ordered In₀.₅Ga₀.₅S, 2D form, keeping the InGaSe₂ lattice | r2SCAN (remark: without LO-TO splitting) | highest-frequency Γ mode without LO–TO splitting 297 1/cm
Mo4SeTe7 [P3m1], +0.5% biaxial strain in the (0001) plane | r2SCAN | direction-averaged hole mass mh (harmonic mean) 1.344 m₀
MnFePtPd [Cmmm, no. 65], keeping the MnFePtNi lattice | LDA | DOS near EF (about ±0.2 eV) 1.568 states/eV per atom | electron spin polarization in an energy window around EF 15.07 % | largest on-site spin moment 2.075 μ_B
ordered Zn₀.₂₅Cd₀.₇₅Te [P4̄3m, no. 215], -1.2% [110] uniaxial strain | HSE03 | calculated Eg 1.68 eV
InGaAl₂P₄ [P3m1, no. 156], +3% isotropic strain within the (0001) plane | PW91 | cell volume per atom 23.3 Å³/atom
GaSe, 2D form, biaxially strained in plane by +0.75% | PBEsol (remark: without LO-TO splitting) | highest-frequency Γ mode without LO–TO splitting 303 1/cm
Zr2S3Se [P3m1] | LDA | effective mass of electrons 0.66 m₀
LuCo₂F₈ [I4̄2m, no. 121] | PBE+U | cell volume per atom 11.8 Å³/atom
4H-SnS2 [P63mc] | r²SCAN+D3(BJ) | direction-averaged hole mass mh (harmonic mean) 1.392 m₀
Li₆MnCl₈ [Fm3̄m, no. 225] | LDA | ΔHf -1.82 eV atom⁻¹
K2NaCl3 [P-3m1], -1.5% biaxial strain in the (0001) plane | PBEsol | cell volume per atom 27.0 Å³/atom
wurtzite InAs | PBEsol (remark: doubtful) | calculated density 5.616 g/cc [expt.: InAs (F-43m): density = 5.66 g/cm³ (300 K)]
HgMnTe₂ [P3̄m1, no. 164] | PET-OMat-S (machine-learned potential) | cell volume per atom 29.9 Å³/atom
TaIr₂Ag [Fm3̄m, no. 225] | PBE | ΔHf -0.14 eV atom⁻¹
HfMn [Pm3̄m, no. 221] | MACE-MPA-0 (machine-learned potential) | cell volume per atom 16.0 Å³/atom
SnSi₂Ge₃ [Cc, no. 9] | PBE | frequency of the lowest Γ-point optical mode (negative values denote imaginary frequencies) 58.65 1/cm